## InGa5P6 [P1], neutral P vacancy (site 3 of 6), 24-atom cell, from the pure elements
DFT (PBE) results
formation energy: 2.91 eV

## CdHg2Zn2Te5 [Imm2], neutral interstitial mercury, 30-atom cell, chemical potentials of the pure elements
MACE-MPA-0 (machine-learned potential) results
remark: doubtful
formation energy: 1.24 eV